r2SCAN-D4//ωB97X-D3(BJ) run on exchange reaction Ga(CH3)3(g) + GeH4(g) → GaH(CH3)2(g) + GeH3CH3(g) (remark: not checked against measurements) finished: enthalpic barrier at 298 K from infinitely separated reactants along the singlet reaction path = 118.7 kJ mol⁻¹